MgSnAt4 (space group C2/m), sheet, 1 layer
functional: HSE06+D3
cleavage energy Ecl: 0.1 J m-2

tetragonal AcSbOSe2 (space group P4/nmm), freestanding sheet, number of layers: 1
functional: rVV10
cleavage energy Ecl: 0.6 J m-2